{"formula": "α-quartz SiO₂", "sg": "#154", "case": "complex of substitutional P on the Si site and a vacant O site, total magnetic moment 1 μB for q = +2 and 0 μB for q = +1, metastable configuration at q = +1", "xc": "HSE06", "transition level ε(+2/+1) measured from the VBM [eV]": 1.83, "transition level ε(+2/+1) measured down from the CBM [eV]": 5.99}
{"formula": "the reaction W(CH3)* → W(CH2)* + H* on Si-terminated tetragonal WSi2(112)", "xc": "rev-vdW-DF2", "remark": "the barrier may be too low, as DFT didn't follow the whole path", "TS C···H distance (bond cleavage) [angstrom]": 1.65, "rigid-slab imaginary frequency at the first-order saddle point, given as a positive number [cm^-1]": 820, "net atomic Bader charges summed over the adsorbate in the transition state [e]": -0.70, "change in forward activation energy on including zero-point energy [eV]": -0.08}
{"formula": "β-Si₃N₄", "sg": "#176", "case": "Ti interstitial, charge 0, spin 1, about Ci symmetry, nucleus: Si with 4 N at 1.74 to 1.76 Å, 2.71 Å from the atom with the most spin, mean of 2 alike", "xc": "DD-PBE0 on HSE06 geometries", "remark": "this charge is never the stable one", "Voronoi spin population of the atom [electrons]": -0.017}
{"formula": "dissociation of adsorbed AlH₂Cl into AlHCl* and H* on Al-terminated θ-CuAl₂(001)", "xc": "harmonic transition-state theory on optB88-vdW//rev-vdW-DF2", "remark": "the same calculation in rev-vdW-DF2 missed its lab check on barriers", "log10(k1/s⁻¹), forward step, T = 200 °C": 9.9, "log10(k1/s⁻¹), forward step, T = 300 °C": 10.4, "log10(k1/s⁻¹), forward step, T = 400 °C": 10.8, "log10(k_rev/s⁻¹) at 300 °C, per site at unit coverages": 10.1, "log10 γ at 300 °C, γ = reaction probability per gas-surface collision": 0.0}
{"formula": "gaseous Mo(NMe2)3⁻", "case": "anion of: tris(dimethylamido)molybdenum", "xc": "ωB97M-V//ωB97X-D3(BJ)", "spin degeneracy of the electronic ground state": 3}
{"formula": "hexagonal SiC (4H, P6₃mc) with 1.0×10²¹ Sb atoms/cm³ occupying 2.08% of the C positions", "case": "ordered neutral h-site dopants, 4 Si neighbors, undoped-host lattice (r2SCAN), site sym. 3m, w/o SOC", "xc": "r2SCAN", "remark": "not checked against measurements; another form is close in energy, and other methods may prefer it", "mean energy of the Sb p level in the valence band (above the valence band edge) [eV]": -0.29, "bottom of the Sb p level in the valence band (above the valence band edge) [eV]": -0.51, "top of the Sb p level in the valence band (above the valence band edge) [eV]": -0.08, "filling of the Sb p level in the valence band [%]": 100, "share on Sb of the Sb p level in the valence band [%]": 29}
{"formula": "(2×2)-O/Ru(0001) (0.25 ML, hcp hollow)", "case": "Ru atom (in C7H5O2Ru; bonded to 7 C, and to 2 Ru of the surface) of reacted RuCpEt(CO)2 (split into C7H5O2Ru (on Ru) and C2H5 (on Ru)), at a coverage of 0.99/nm²", "xc": "PBEsol ΔSCF on r²SCAN+rVV10 geometries", "remark": "not checked against measurements; other products may be lower; less sure for a transition metal in a compound", "core-level Ru 3d5/2 binding-energy shift (relative to Ru bonded to 8 C in gaseous RuCpEt(CO)2, after adding the adsorbate-free surface's work function) [eV]": -1.47}
{"formula": "low-density amorphous InGaZnO₄ (5.24 g/cm³)", "case": "In atom (bonded to 5 O; 2.48 Å from the defect) at an O vacancy holding one H (charge -1; as H on metal; the missing O was bonded to 2 In and 1 Ga; nearest metals Ga at 1.8 Å, In at 2.2 Å, In at 2.5 Å, Ga at 3.2 Å and In at 3.5 Å)", "xc": "HSE06 on r²SCAN geometries", "remark": "such values missed their lab check, which had only other elements; a learned potential made the glass; metals trap two of the electrons, and in HSE06 such forms are almost never as stable as charge +1; includes a lasting rearrangement of the glass", "C_Q(¹¹⁵In) [MHz]": 328}
{"formula": "reaction Mo((CH3)3CN)2(N(CH3)2)2(g) + 2 BH3(g) → Mo(s) + 2 BH2N(CH3)2(g) + 8/3 CH3CHCH2(g) + 2 H2(g) + N2(g)", "xc": "ωB97M-V with measured sublimation enthalpies", "remark": "this method missed its lab check", "298 K reaction enthalpy [eV]": -2.83}
{"formula": "short-circuited Ru(0001)/Hf₀.₅Zr₀.₅O₂(111)/Ru(0001) capacitor with a polar Pca2_1 film", "case": "6 cation planes thick, ordered alloy, hcp Ru strained to fit the film, abrupt single-domain model, polarization counted from cubic fluorite, with 1/2 O added and 1/2 H added for each outermost cation at its top interface, polarized away from the top interface, at the interface that the polarization points away from", "xc": "r²SCAN+rVV10", "remark": "not checked against measurements", "maximum O–cation rumpling at the film's termination (positive for O outward) [angstrom]": 2.23}
{"formula": "Ir(111), with a quarter layer of O in fcc hollows (2×2)", "case": "Cl atom (bonded to H, and to Ir of the surface; donating an H bond to O) of intact adsorbed HCl, coverage 0.98 per nm²", "xc": "r²SCAN on r²SCAN+rVV10 geometries", "remark": "at best metastable, as a reacted form is lower", "atoms-in-molecules (AIM) charge on Cl in the ground state [e]": -0.28, "Cl Bader charge (core-hole state, incl. hole charge) [e]": 0.12, "Bader electron gain ΔN of the adsorbate in response to core ionization (overestimates the transferred charge)": 0.43}
{"formula": "free-standing ZrO₂ slab (parent phase: antipolar orthorhombic Pbca, orientation: (001), cation layers: 6)", "case": "indexing cell 10.1 × 5.3 × 5.1 Å, biaxial strain: +3%, adsorbates: none", "xc": "r²SCAN+rVV10", "remark": "not checked against measurements", "interlayer separation Δz between cation planes 1 and 2 (plane 1 at the surface, two-face average) [angstrom]": 2.565, "interlayer separation Δz between cation planes 2 and 3 (plane 1 at the surface, two-face average) [angstrom]": 2.519, "interlayer separation Δz between cation planes 3 and 4 (plane 1 at the surface, two-face average) [angstrom]": 2.502}